r²SCAN run on intermetallic V2Co3Al (P4/mmm, no. 123) (remark: without LO-TO splitting) finished: highest-frequency Γ mode without LO–TO splitting = 350 cm⁻¹
GGA-PBEsol run on WRh2Ni (I4/mmm) finished: formation energy = -0.21 eV/atom
SCAN+rVV10 run on MnBaKCsBr6 (P3m1, no. 156) (remark: doubtful: it includes the strain energy of another functional's geometry) finished: enthalpy of mixing ΔH_mix from the P-3m1 end members Cs2BaMnBr6 and K2BaMnBr6 = 1.454 meV/atom
vdW-DF3-opt2 run on Zr2AuCu (P4/mmm) (remark: doubtful) finished: near-Fermi-level density of states (DOS, window half-width ≈ 0.2 eV) = 1.139 states/eV per atom
HISS run on Sc3Gd3TeO12 (R3, no. 146) finished: electron band mass = 0.82 m_e
PET-OMAD-S (machine-learned potential) run on intermetallic Zr2MgAl (Cmmm, no. 65) finished: mean atomic volume = 19.9 Å³ per atom
HSE06+D3 run on AlPSiS (P3m1, no. 156) finished: calculated lowest direct bandgap = 2.875 eV
GGA-PBEsol run on La3YO (lanthanum yttrium oxide) (Pm-3m, no. 221), P = 0.5 GPa finished: near-Fermi-level density of states (DOS, window half-width ≈ 0.2 eV) = 0.835 states/eV per atom
r2SCAN+SOC run on Ga3In2As4Sb (R3m, no. 160) (remark: doubtful: it includes the strain energy of another functional's geometry) finished: formation energy = -0.32 eV/atom
GGA-PBEsol run on In2B2P3As (P-4m2) finished: C33 = 173.6 GPa, C44 = 20.87 GPa, ν_VRH = 0.369, empirical-model Hv = 4.155 GPa, isotropic aggregate VP = 5.243 km/s, transverse elastic wave velocity in the polycrystal = 2.388 km/s
HSE06 run on InAlGa2Se6 (Cm) finished: calculated Eg = 1.41 eV
HSE06 run on Hf3AgCu2 (P4/mmm) finished: near-Fermi-level density of states (DOS, window half-width ≈ 0.2 eV) = 0.892 states/eV per atom
r²SCAN run on Ba2Zn2GePb (Amm2, no. 38) (remark: doubtful: the k-mesh, or the interpolation on it, may be too coarse) finished: cell parameter a = 9.903 Å
GGA-PBEsol run on Cd4ZnS2Se3 (R3m, no. 160), (0001) biaxial strain, ε = +1% finished: lowest q = 0 optical phonon frequency ν_opt (minus sign if imaginary) = 25.77 cm⁻¹
r²SCAN run on Cu8SeO3 (F-43m, no. 216) finished: calculated Eg = 0.97 eV
PET-MAD-S 1.6 (machine-learned potential) run on NaBaSeF (P4/nmm) finished: lowest q = 0 optical phonon frequency ν_opt (minus sign if imaginary) = 59.80 cm⁻¹
optB88-vdW run on ZrCu2Ga (Fm-3m), -2.25% uniaxial strain along [111], other dimensions held finished: near-Fermi-level density of states (DOS, window half-width ≈ 0.2 eV) = 0.303 states/eV per atom, avg. Fermi velocity vF = 7.309 10⁵ m/s, strain energy per atom = 5.699 meV/atom, tension-positive uniaxial stress = -5.762 GPa
PET-OMAD-S (machine-learned potential) run on KLaSe2 (potassium lanthanum selenide) (P-3m1, no. 164) (remark: without LO-TO splitting) finished: highest-frequency Γ mode without LO–TO splitting = 157 cm⁻¹
r²SCAN run on Cs3RbCu2P2 (cesium rubidium copper phosphide) (Pm, no. 6) finished: average distance from P to its 2 nearest neighbors = 2.224 Å
rSCAN run on intermetallic Cd4LaY (F-43m, no. 216) finished: near-Fermi-level density of states (DOS, window half-width ≈ 0.2 eV) = 0.762 states/eV per atom
GGA-PBEsol run on CaLa2Cu (R-3m) finished: C13 = 16.02 GPa, C33 = 50.69 GPa, C44 = 14.28 GPa, ν_VRH = 0.356, isotropic aggregate VP = 2.617 km/s, transverse elastic wave velocity in the polycrystal = 1.236 km/s
HSE06+D3(BJ) run on C6N6O3 (P63/m, no. 176) finished: compression modulus = 9 GPa
LDA run on Hf2SnSiO8 (Immm, no. 71) finished: electron band mass = 0.41 m_e
GGA-PBEsol run on Zn2Cd4SeTe5 (P3m1), -3% biaxial strain in the (0001) plane finished: mean atomic volume = 29.8 Å³ per atom